compound & symmetry & system & method & remark & result \\
\hline
amorphous Ga-Zn-O with Ga:Zn = 2:1 & - & O atom (bonded to 2 Ga and 1 Zn; 2.76 Å from the defect) (the higher in coupling of 2 such) at an O vacancy holding one H (charge -1; as H on metal; the missing O was bonded to 2 Ga and 1 Zn; nearest metals Zn at 1.8 Å, Ga at 1.8 Å, Ga at 2.4 Å, Ga at 3.0 Å and Ga at 3.2 Å) & HSE06 on r2SCAN geometries & such values missed their lab check; a learned potential made the glass; it may ionize in a larger cell; metals trap two of the electrons & NQCC C_Q for ¹⁷O 5.59 MHz \\
Ta$_2$C & P$\bar{3}$m1 & rhodium diffusing by the vacancy mechanism, Ta-site substitutional–vacancy pair, vacancy also on the Ta site & r²SCAN & this method missed its lab check & diffusion activation energy at constant vacancy concentration 2.57 eV \\
polar o-Hf$_{0.5}$Zr$_{0.5}$O$_2$ with 3.12% of the cations replaced by Zn and 1.56% of the O sites left vacant as compensation & - & (001)-oriented film at -2% epitaxial strain, biaxial, one Zr$_{16}$Hf$_{15}$ZnO$_{63}$ special quasirandom structure, uniform switching through the t-phase & GGA-PBEsol & the same calculation in r2SCAN+rVV10 missed its lab check; real films switch at far lower fields & intrinsic switching field from the maximum slope of the energy path, forward 11.3 MV/cm; intrinsic coercive field from the maximum slope of the switching path, backward 9.7 MV/cm \\
interstitial H near the interface of Al2O3 on In-terminated InP(001) & - & 4.4 Å into the amorphous Al2O3 from interface 1, the upper cation-terminated (001) face of InP against Al2O3, bonded to 1 O at charge +1, bonded to 2 Al at charge -1 & HSE & one site in one model; one charge is only metastable; its depth differs with its charge; this method missed its lab check; includes rebonding & total mass-weighted displacement, +1/-1 10.0 amu^½ Å \\
organosilicate glass (SiCOH) with CH2 as a quarter of its bridges (modelled as Si32C16O48H32) & - & reaction Si-O + H2S → Si-SH + H-O of one molecule with one Si-O bond, at one 1.63 Å bond picked for a low transition state, with the attacked Si bonded to 3 O and 1 C, and the leaving O to 2 Si at an angle of 138° to the bond & rev-vdW-DF2 on r2SCAN+rVV10 geometries & not checked against measurements; the glass is a bond-switching model & encounter complex energy relative to the infinitely separated molecule and glass -0.45 eV \\
uncovered (111) face of platinum & - & surface Pt atom (bonded to 9 Pt, and to Cl of the adsorbate; level with the adsorbate-free surface's top heavy atom) beside reacted SiHCl3 (split into Cl3Si (on Pt) and H (on Pt)), surface concentration Γ = 0.94 nm⁻² & r2SCAN+rVV10 & other products may be lower & smallest bonded Pt–Pt distance 2.74 angstrom; Pt-Pt bond length (max) 2.83 angstrom; Pt–Cl bond length to the adsorbate 2.71 angstrom \\
4H-SiC & P63mc & As on Si's site next to Cl on C's site, on the hexagonal site of Si and the quasi-cubic site of C, net spin 1 μB at charge +3 and 0 μB at charge +2 & r²SCAN & the pair isn't bound at some charges; other motions may carry the capture; such barriers missed their lab check, and real ones can be far lower & Marcus-theory energy barrier to electron capture, initial charge +3 1.26 eV \\
amorphous In-Zn-O with In:Zn = 5:1 & - & O atom (bonded to 4 In; 2.70 Å from the defect) at an O vacancy (charge 0; the missing O was bonded to 4 In; nearest metals In at 1.9 Å, In at 1.9 Å, In at 2.3 Å, In at 2.4 Å and In at 3.8 Å) & HSE06 on r2SCAN geometries & such values missed their lab check; a learned potential made the glass; it may ionize in a larger cell & NQCC C_Q for ¹⁷O 2.93 MHz \\
bare Ir(111) & - & surface Ir atom (bonded to 9 Ir, and to Al of the adsorbate; level with the adsorbate-free surface's top heavy atom; one of 2 alike) beside the adsorbed product of the step AlMe2(OiPr) → AlMe(OiPr)* + Me*, coverage 0.98 per nm² & r2SCAN ΔSCF on r2SCAN+rVV10 geometries & its lab check passed, but had no case like this; the product may have lower forms & BE(Ir 4f7/2) relative to the Fermi edge with single-line experimental calibration 60.25 eV; Ir 4f7/2 BE shift from the substrate signal -0.55 eV; Ir 4f7/2 CLS in the initial-state approximation, relative to the substrate peak -0.64 eV; final-state component of the Ir 4f7/2 CLS (referenced to the substrate line) 0.09 eV \\
non-crystalline In–Ga–Zn oxide with [In]:[Ga]:[Zn] = 1:4:1 & - & Ga atom (neighbours O at 1.82, 1.87 and 1.94 Å; H at 1.57 Å; nearest metal Ga at 3.14 Å; 1.57 Å from the defect) at an O vacancy holding two H (charge +2; as one H on metal and a hydroxyl; the missing O was bonded to 2 Ga and 1 Zn; nearest metals Ga at 1.9 Å, Ga at 2.2 Å, Zn at 2.6 Å, Ga at 3.0 Å and Ga at 3.6 Å) & r2SCAN ΔSCF & not checked against measurements; a learned potential made the glass; without the cell's charged background, about 0.2 eV higher per unit of positive charge & ΔE$_B$(Ga 2p) with respect to the pristine-film Ga average 0.44 eV \\
surface step Mo(C$_6$H$_6$)$_2$* → Mo(C$_6$H$_6$)* + C$_6$H$_6$* on Si-terminated tetragonal MoSi$_2$(112) with a preadsorbed CH$_3$ coverage of 4.8 nm⁻² & - & 1.65 nm² surface supercell & rev-vdW-DF2 & this method missed its lab check on clean surfaces' barriers; the barrier may be too high, as the path starts above the reactants' lowest state; the layer rearranges into a higher form than its reference, and a lower one may exist; the path may rise further; only an estimate, as no saddle converged & E$_{TS}$ − E$_{IS}$, with the adsorbed reactant as initial state 0.84 eV; E$_{TS}$ − E(gas-phase reactant) 0.27 eV \\
ordered GeSe$_{0.75}$S$_{0.25}$ & P$\bar{1}$ & Rh$_{\mathrm{Ge}}$ defect, ordered alloy, Wyckoff 2i, site coordination 1 S + 2 Se, d$_{avg}$ = 2.53 Å & r2SCAN+rVV10 with HSE06 band edges & less sure for a partly filled d or f shell; a charge may not be stable & (2-/3-) triple acceptor level above the valence band 1.16 eV; (2-/3-) triple acceptor level below the conduction band 0.29 eV \\
non-crystalline In–Ga–Zn oxide with [In]:[Ga]:[Zn] = 1:1:2 & - & Ga atom (bonded to 4 O; 3.60 Å from the defect) at an O vacancy with one H 4.8 Å away (charge -1; as H on metal; the missing O was bonded to 1 In and 2 Zn; the metals nearest to the vacant site are In at 1.4 Å, Zn at 2.0 Å, Zn at 2.5 Å, Zn at 3.1 Å and Zn at 3.3 Å) & r²SCAN & such values missed their lab check; a learned potential made the glass; metals trap two of the electrons, and in HSE06 such forms are almost never as stable as charge +1 & quadrupole interaction constant C_Q of the ⁷¹Ga nucleus 27.0 MHz; electric field gradient asymmetry parameter 0.35 \\
Mo3Si & Pm-3n & interstitial Ar, most stable site, Ar next to 3 Mo and 2 Si & r²SCAN & rough, from a coarse k-mesh & Ω$_{rel}$ 23.8 Å³ \\
added Ge atom in a-Ta$_{50}$N$_{32}$O$_{18}$ & - & relaxed from the largest voids, site-averaged & PBEsol on r2SCAN geometries & the same calculation in r2SCAN missed its lab check; a learned potential made the glass; single hops understate the barrier to diffusion & lowest barrier for a single hop 1.87 eV; E$_{sol}$ at the saddle point of the easiest hop, referenced to bulk Ge 2.44 eV \\
cubic Y$_2$O$_3$ & Ia$\bar{3}$ & Hf$_{\mathrm{Y}}$–Zr$_{\mathrm{Y}}$, charge +1, spin 1/2, on the Y site with 6 O at a mean 2.28 Å and the Y site with 6 O at a mean 2.28 Å, about C1 symmetry, nucleus: Y with 6 O at 2.23 to 2.44 Å, 3.82 Å from the atom with the most spin & PBEsol on HSE06 geometries & hardly checked against measurements for such a metal; the isotropic part lacks core polarization & ⁸⁹Y isotropic hyperfine coupling constant -22.6 MHz; Y-89 axial HFCC b (A∥ = a$_{iso}$ + 2b) -2.42 MHz \\